DFT results

Task: estimate the PET-OMAD-S (machine-learned potential) result for Nb6AlGa (space group Pm-3).
Answer: formation energy from the elements -0.19 eV per atom

Q: What does DFT (LDA) give for Ag2FeCuBi2O8 (space group P-4) (remark: doubtful: it includes the strain energy of another functional's geometry)?
A: The formation energy from the elements is -0.78 eV per atom.

Task: estimate the DFT-r2SCAN result for NbPd (space group P4/mmm).
Answer: formation energy from the elements -0.32 eV per atom

Task: estimate the PET-OMAD-S (machine-learned potential) result for Sn3Hg3Se2Te4 (space group C2/m) (ordered C2/m structure with 33% unlike-atom pairs).
Answer: formation energy from the elements -0.22 eV per atom

Task: estimate the DFT-HSE06 result for RhMgIn3 (space group Pm-3m) (remark: doubtful: it includes the strain energy of another functional's geometry).
Answer: formation energy from the elements -0.16 eV per atom

Q: What does MACE-MPA-0 (machine-learned potential) give for indium nitride (InN) (space group R3m)?
A: The formation energy from the elements is 0.04 eV per atom.
In experiments on InN (P63mc), the formation enthalpy is -4.2 kcal/mol (298 K).

Task: estimate the DFT-HSE06 result for PdPbI6 (space group R-3m) (remark: doubtful: it includes the strain energy of another functional's geometry).
Answer: formation energy from the elements -0.42 eV per atom

Task: estimate the MACE-MPA-0 (machine-learned potential) result for FeCoPt6Ni6 (space group Cm).
Answer: formation energy from the elements -0.03 eV per atom

Task: estimate the r2SCAN+D3(BJ) result for TaPt2S3Se3 (space group P3m1).
Answer: formation energy from the elements -0.65 eV per atom

Q: What does r2SCAN+D3(BJ)-ATM+SOC give for Si3C2Sn (space group P3m1)?
A: The formation energy from the elements is 0.38 eV per atom.

Q: What does r2SCAN+rVV10 give for ReNb2S3Se3 (space group P3m1) (remark: doubtful: it includes the strain energy of another functional's geometry)?
A: The formation energy from the elements is -0.76 eV per atom.

Q: What does DFT-HSE06 give for CsKSnF6 (space group P312)?
A: The formation energy from the elements is -2.85 eV per atom.

Q: What does DFT-PBEsol give for Co5WSi4 (space group P4/mmm)?
A: The formation energy from the elements is -0.46 eV per atom.

Q: What does MACE-MPA-0 (machine-learned potential) give for CoNi4 (space group I4/m)?
A: The formation energy from the elements is 0.00 eV per atom.

Q: What does LAK give for lutetium hafnate (Lu2Hf2O7) (space group C2/m) (remark: doubtful: it includes the strain energy of another functional's geometry)?
A: The formation energy from the elements is -3.86 eV per atom.

Task: estimate the PET-OMat-S (machine-learned potential) result for LaPt4ZnGa2 (space group R-3m).
Answer: formation energy from the elements -0.79 eV per atom

Task: estimate the SevenNet-l3i5 (machine-learned potential) result for V3NbCo2 (space group P4/mmm).
Answer: formation energy from the elements -0.03 eV per atom

Q: What does DFT (LDA) give for Y2HfCu6 (space group P6/mmm) (remark: doubtful: it includes the strain energy of another functional's geometry)?
A: The formation energy from the elements is -0.15 eV per atom.

Q: What does PET-OMAD-S+D3(BJ) (machine-learned potential) give for In3GaTeSe3 (space group Pm) (ordered Pm structure with 33% unlike-atom pairs)?
A: The formation energy from the elements is -0.36 eV per atom.

Q: What does DFT-r2SCAN give for Ag5Si (space group C2/m)?
A: The formation energy from the elements is 0.13 eV per atom.

Q: What does N12 give for CuPbF6 (space group P3) (remark: doubtful: it includes the strain energy of another functional's geometry)?
A: The formation energy from the elements is -1.77 eV per atom.

Q: What does BEEF-vdW give for BaMg2LaFe (space group P4/mmm)?
A: The formation energy from the elements is 0.09 eV per atom.

Q: What does rev-vdW-DF2 give for PtTeSe4 (space group C2/m) (remark: doubtful: it includes the strain energy of another functional's geometry)?
A: The formation energy from the elements is -0.13 eV per atom.

Task: estimate the SevenNet-l3i5 (machine-learned potential) result for CaInI3 (space group Cmcm) (remark: doubtful: it includes the strain energy of another functional's geometry).
Answer: formation energy from the elements -1.26 eV per atom